Computed values

AgZn2AlTe4 (space group I-42m)
functional: the study of doping limits (r2SCAN+rVV10, against HSE06's band edges)
n-type doping limit below the conduction band minimum: 0.97 eV
VBM-referenced Fermi energy at the hole-doping limit: 0.27 eV